## Cl₅MnSr [Pmmm]
r²SCAN linear response, mean field results
mean-field Néel temperature T_N from linear-response theory: 317 K

## F₄FeRb₂ [I4/mmm]
r2SCAN results
maximum local magnetic moment: 3.39 μB
magnetisation μ0M: 0.00 T
energy of the lowest non-ferromagnetic order relative to the ferromagnetic state: -42 meV per magnetic atom

## Mo₂S₂Ti₃ [I4/mmm]
r2SCAN results
mean atomic volume: 16 Å^3/atom

## NiMnSe2 [Pmma]
r²SCAN+rVV10 results
net spin moment: 0.0 μB/atom

## Mo₂O₁₁Ta₂ [R-3m]
r2SCAN results
ΔEf: -2.6 eV atom⁻¹

## La₃Na₅O₇ [I-4m2]
r²SCAN+rVV10 results
mean atomic volume: 16 Å^3/atom

## ScRhP [P-62m]
r2SCAN results
mean atomic volume: 15 Å^3/atom

## La2MnFeSi2 [P-4m2]
r2SCAN results
density: 5.75 g/cm^3
E_compound − E_competing phases: 60 meV atom⁻¹
E_coh: 4.70 eV atom⁻¹
electronic DOS g(EF): 0.61 per eV per atom

## CoWO₄·H₂O [C2/c]
r²SCAN+U results
ΔEf: -1.6 eV atom⁻¹

## B₅Ir₄Ru₃ [P-6m2]
r2SCAN results
calculated electronic band gap: 0.0 eV

## ScTe [Cmcm]
PBE results
net spin moment: 0.0 μB/atom

## Na2PbO(OH)2 [P4/nmm]
r²SCAN+rVV10 results
net spin moment: 0.0 μB/atom

## Dy2OS2 [P21/c]
G0W0 from r²SCAN results
remark: 4f levels left out
smallest direct quasiparticle gap from G0W0 on top of r2SCAN: 4.22 eV
energy difference between the lowest direct and fundamental quasiparticle gaps (G₀W₀, r²SCAN starting point): 0.10 eV

## CoO₆RuSr₂ [C2/m]
r²SCAN+U results
maximum local magnetic moment: 2.92 μB
magnetisation μ0M: 0.00 T
energy of the lowest non-ferromagnetic order relative to the ferromagnetic state: -68 meV per magnetic atom

## ordered SrIn₀.₅Al₁.₅ [P6₃/mmc]
PBE results
density: 4.05 g/cm^3
E_compound − E_competing phases: 51 meV atom⁻¹
E_coh: 2.90 eV atom⁻¹
electronic DOS g(EF): 0.57 per eV per atom

## BaO₆PbTe [P6₃22]
r2SCAN results
mean atomic volume: 17 Å^3/atom

## CoMnRhS₄ [Imma]
r2SCAN results
maximum local magnetic moment: 3.98 μB
magnetisation μ0M: 0.00 T
energy of the lowest non-ferromagnetic order relative to the ferromagnetic state: -62 meV per magnetic atom

## quadruple perovskite CaCu₃Mn₄O₁₂ [Im-3]
PBE results
density: 5.62 g/cm^3
E_compound − E_competing phases: 26 meV atom⁻¹
E_coh: 4.77 eV atom⁻¹

## CuF₆Fe [P2₁/c]
r²SCAN+U results
net spin moment: 0.0 μB/atom

## BaMnP2 [P21/m]
r2SCAN results
net spin moment: 0.0 μB/atom

## CI₂Na₂O₂ [C2/m]
PBE results
net spin moment: 0.0 μB/atom

## Li₂P₂Si [I-42d]
r2SCAN results
ΔEf: -0.6 eV atom⁻¹

## AuNa₅Sb₂ [R-3m]
HSE06 results
calculated electronic band gap: 0.7 eV

## As₂Mn₃ [Pn-3m]
r2SCAN results
ΔEf: -0.3 eV atom⁻¹